[a collision-limit estimate on ωB97M(2)//PBE0-D3(BJ)] gas-phase reaction WF3Cl3 → WF3Cl2 + Cl (remark: not checked against measurements): log₁₀ of the upper-bound high-pressure-limit rate coefficient in s⁻¹ at 200 °C = -10.7, log₁₀ of the upper-bound high-pressure-limit rate coefficient in s⁻¹ at 300 °C = -5.8, log₁₀ of the upper-bound high-pressure-limit rate coefficient in s⁻¹ at 400 °C = -2.3